First-principles data

With B3LYP, we obtain for Al4As4GaSb in R3m a calculated smallest direct gap of 1.796 eV.
Calculations on a (010)-oriented surface of Ge4SiSn in Imm2 (8.2 Å slab, dangling bonds saturated with H) with PBEsol yield a calculated smallest direct gap of 0.784 eV.
With HSE06, we obtain for an isolated sheet of S5SeTiZr in Pm (1 monolayer) a calculated smallest direct gap of 1.548 eV.
With PBE+D4, we obtain for a (11-20)-oriented surface of As2GaIn2Sb in P3m1 (4.3 Å thick film) a calculated smallest direct gap of 1.548 eV.